Task: estimate the DFT-r2SCAN result for SrAg2SeTe [P3m1].
Answer: hole mass (harmonic mean over directions) 0.293 m_e

Task: estimate the SCAN+rVV10 result for BaBr$_2$Cl$_2$In$_2$ [C2/m, monoclinic].
Answer: hole mass (harmonic mean over directions) 1.154 m_e

Q: What does AK13 give for K2RbSc3Se6 [Cm] (remark: doubtful)?
A: The hole mass (harmonic mean over directions) is 0.640 m_e.

Q: What does DFT (LDA) give for Ga$_2$MgO$_6$Sn [P$\bar{3}$m1, trigonal]?
A: The hole mass (harmonic mean over directions) is 0.942 m_e.

Task: estimate the r2SCAN+rVV10 result for GePdS$_4$ [P2/m, monoclinic] (remark: doubtful).
Answer: hole mass (harmonic mean over directions) 0.721 m_e

Q: What does PBEsol+U give for Cu3NbSeTe3 [R3m]?
A: The hole mass (harmonic mean over directions) is 0.393 m_e.

Q: What does PBEsol+U give for O$_4$SiTi [Pnc2, orthorhombic]?
A: The hole mass (harmonic mean over directions) is 1.426 m_e.

Task: estimate the r2SCAN+D3(BJ) result for Sr2Ca2SiGeO8 [C2] (remark: doubtful).
Answer: hole mass (harmonic mean over directions) 1.970 m_e

Task: estimate the DFT-PBEsol result for Li$_4$S$_4$SeTe [C2/m, monoclinic].
Answer: hole mass (harmonic mean over directions) 0.808 m_e, shear modulus (Hill average) 15.59 GPa, Young's modulus (Hill average) 41.58 GPa, Poisson's ratio (Hill average) 0.334 and longitudinal speed of sound in a polycrystal 4.386 km/s

Task: estimate the r2SCAN+rVV10 result for Cd$_2$GeS$_4$ [I$\bar{4}$2m, tetragonal].
Answer: hole mass (harmonic mean over directions) 0.841 m_e

Q: What does DFT-r2SCAN give for AlCLaO [P6$_3$mc, hexagonal]?
A: The hole mass (harmonic mean over directions) is 1.483 m_e.

Q: What does GLLB-SC give for MgS$_2$SeZn$_2$ [I$\bar{4}$m2, tetragonal]?
A: The hole mass (harmonic mean over directions) is 0.504 m_e.

Task: estimate the HISS result for Hg$_2$LiS$_4$Tl [I$\bar{4}$2m, tetragonal].
Answer: hole mass (harmonic mean over directions) 0.380 m_e

Task: estimate the AM05 result for AlBr$_6$La [Fm$\bar{3}$m, cubic] (remark: doubtful).
Answer: hole mass (harmonic mean over directions) 1.403 m_e

Task: estimate the r2SCAN+D3(BJ)-ATM result for Al$_6$As$_2$P$_3$Sb [Cm, monoclinic].
Answer: hole mass (harmonic mean over directions) 0.359 m_e

Task: estimate the r2SCAN+rVV10 result for CaI$_6$MgRb$_2$ [Pm, monoclinic] (remark: doubtful).
Answer: hole mass (harmonic mean over directions) 1.313 m_e

Task: estimate the LAK result for Sc5InN6 [P-3m1].
Answer: hole mass (harmonic mean over directions) 0.411 m_e

Task: estimate the DFT-r2SCAN result for GeSSb$_4$Te$_6$ [P$\bar{3}$m1, trigonal].
Answer: hole mass (harmonic mean over directions) 0.092 m_e

Q: What does PBEsol+D3(BJ)+U give for As$_2$Be$_3$PRbZn [Pmm2, orthorhombic]?
A: The hole mass (harmonic mean over directions) is 0.247 m_e.

Task: estimate the DFT-PBEsol result for Br$_2$CsF$_4$RbTe [I$\bar{4}$m2, tetragonal].
Answer: hole mass (harmonic mean over directions) 0.806 m_e, shear modulus (Hill average) 3.51 GPa, Young's modulus (Hill average) 9.66 GPa, highest zone-centre vibration of the computed cell 469.7 cm⁻¹, energy of mixing from Rb2TeF4Br2 and Cs2TeF4Br2 in the I4/mmm structure 2.083 meV/atom and Poisson's ratio (Hill average) 0.378

Task: estimate the DFT-r2SCAN result for Al$_2$Ca$_2$Ga$_2$S$_5$Se$_3$ [P1, triclinic].
Answer: hole mass (harmonic mean over directions) 1.250 m_e, highest zone-centre vibration of the computed cell 455.0 cm⁻¹ and energy of mixing from CaGaAlS4 and CaGaAlSe4 in the Cmcm structure 0.226 meV/atom

Task: estimate the rev-vdW-DF2 result for MoN$_3$Sc [Ama2, orthorhombic].
Answer: hole mass (harmonic mean over directions) 0.692 m_e

Q: What does TASK give for ordered Ba$_{0.75}$Sr$_{0.25}$C$_2$ [C2, monoclinic] (remark: doubtful)?
A: The hole mass (harmonic mean over directions) is 5.368 m_e.

Task: estimate the r2SCAN+rVV10 result for Hg$_2$PbSe$_5$Zn$_2$ [I$\bar{4}$m2, tetragonal].
Answer: hole mass (harmonic mean over directions) 0.814 m_e

Q: What does v2-sregTM give for KIrS2 [P63/mmc]?
A: The hole mass (harmonic mean over directions) is 1.013 m_e.

Task: estimate the r2SCAN+D3(BJ) result for HgSSeTe [C2/m, monoclinic].
Answer: hole mass (harmonic mean over directions) 0.741 m_e and highest zone-centre vibration of the computed cell 330.0 cm⁻¹

Q: What does DFT-PBEsol give for Mg$_3$Se$_2$Te [I$\bar{4}$m2, tetragonal] (remark: doubtful)?
A: The hole mass (harmonic mean over directions) is 0.745 m_e.

Task: estimate the DFT-HSE06 result for AlCa$_2$NbO$_6$ [I4/m, tetragonal] (remark: doubtful).
Answer: hole mass (harmonic mean over directions) 1.651 m_e

Q: What does DFT-PBEsol give for AsLiSe$_2$ [R3m, rhombohedral]?
A: The hole mass (harmonic mean over directions) is 0.442 m_e, the elastic constant C11 is 98.80 GPa, the elastic constant C12 is 28.71 GPa, the elastic constant C13 is 20.76 GPa and the elastic constant C33 is 94.98 GPa.

Task: estimate the DFT-r2SCAN result for N$_2$O$_3$Sc$_4$ [C2/m, monoclinic] (remark: doubtful).
Answer: hole mass (harmonic mean over directions) 3.060 m_e

Q: What does SG4 give for HgMg$_2$S$_8$Zn$_5$ [P3m1, trigonal]?
A: The hole mass (harmonic mean over directions) is 0.532 m_e.

Q: What does DFT (LDA) give for Cd$_2$HgMgSe$_4$ [Amm2, orthorhombic] (remark: doubtful: the gap is so narrow that the bands may be inverted)?
A: The hole mass (harmonic mean over directions) is 0.095 m_e.